DFT results

## third transition state in the aqueous cleavage of the In-O bond of In(OH)2(H2O)-OSi(OH)3 (a cluster model of a silicate of In) by HCl, 3 further explicit waters, etchant at 1 mol/L, its parts already together, a path on which the metal first binds the new group; at this point: In-O breaks
B3LYP-D4/C-PCM results
In-O distance (bond to the leaving group): 2.869 Å
magnitude of the imaginary frequency: 50 cm-1

## the first transition state in the aqueous cleavage of the In-O bond of InCl2(H2O)-OIn(OH)2(H2O) (a cluster model of In2O3) by HF, 3 further explicit waters, etchant at 1 mol/L, a path on which the metal first binds the new group; at this point: In-F forms
B3LYP-D4/C-PCM results
In-O distance (bond to the leaving group): 2.161 Å
magnitude of the imaginary frequency: 95 cm-1
In-F distance (forming bond): 2.675 Å
angle between the forming bond and the bond to the leaving group: 76 degrees